Calculated properties

ScRuPdAl (P4mm, no. 99) by r²SCAN => average Bader volume per Sc atom 9.9 Å^3, average Bader volume per Ru atom 22.6 Å^3, average Bader volume per Pd atom 21.9 Å^3, average Bader volume per Al atom 6.8 Å^3
YSc2GeC (P4/mmm) by r²SCAN => average Bader volume per Y atom 15.5 Å^3, average Bader volume per Sc atom 12.2 Å^3, average Bader volume per Ge atom 37.7 Å^3, average Bader volume per C atom 17.8 Å^3
ZrTaNb4 (C2/m, no. 12) by r²SCAN => average Bader volume per Zr atom 16.5 Å^3, average Bader volume per Ta atom 20.3 Å^3, average Bader volume per Nb atom 18.9 Å^3
nitratine (NaNO3) (R-3c) by r²SCAN => average Bader volume per Na atom 8.4 Å^3, average Bader volume per N atom 5.8 Å^3, average Bader volume per O atom 15.6 Å^3
Mn4FeGa (C2/m, no. 12) by r²SCAN => average Bader volume per Mn atom 12.7 Å^3, average Bader volume per Fe atom 13.4 Å^3, average Bader volume per Ga atom 15.5 Å^3
LuRe2 (P63/mmc) by r²SCAN => average Bader volume per Lu atom 13.5 Å^3, average Bader volume per Re atom 20.1 Å^3
NiPdPtZn (I-4m2, no. 119) by r²SCAN => average Bader volume per Ni atom 10.7 Å^3, average Bader volume per Pd atom 15.2 Å^3, average Bader volume per Pt atom 18.1 Å^3, average Bader volume per Zn atom 10.3 Å^3
Nd3CoAlS7 (P6_3, no. 173) by r²SCAN => average Bader volume per Nd atom 18.7 Å^3, average Bader volume per Co atom 10.8 Å^3, average Bader volume per Al atom 4.9 Å^3, average Bader volume per S atom 27.3 Å^3